Simulation summary

formula, symmetry, method, result
In₃AlP₄, P-43m, DFT (r2SCAN), shortest Al–P bond length 2.39 angstrom; shortest In–P bond length 2.55 angstrom
double perovskite La₂NiPtO₆, -, r2SCAN+U, shortest Pt–O bond length 2.03 angstrom; shortest Ni–O bond length 2.05 angstrom; shortest La–O bond length 2.39 angstrom
AgC₂S₂O₆F₆, P-1, r2SCAN+rVV10, shortest C–F bond length 1.33 angstrom; shortest S–O bond length 1.44 angstrom; shortest Ag–O bond length 2.17 angstrom
Sr₄RhO₆, R-3c, DFT (r2SCAN), shortest Rh–O bond length 2.05 angstrom; shortest Sr–O bond length 2.45 angstrom
rhombohedral La₂CoMnO₆, -, r2SCAN+U, shortest Mn–O bond length 1.91 angstrom; shortest Co–O bond length 2.05 angstrom; shortest La–O bond length 2.42 angstrom
NaTcCl4, P-1, r2SCAN+rVV10, smallest technetium–technetium separation d_min 2.16 angstrom; shortest Tc–Cl bond length 2.32 angstrom; shortest Na–Cl bond length 2.84 angstrom
FeTi₂(PO₄)₃, R-3c, DFT (r2SCAN), shortest P–O bond length 1.52 angstrom; shortest Ti–O bond length 1.91 angstrom; shortest Fe–O bond length 2.18 angstrom
In2V2O7, Cm, r2SCAN+U, shortest V–O bond length 1.74 angstrom; shortest In–O bond length 2.11 angstrom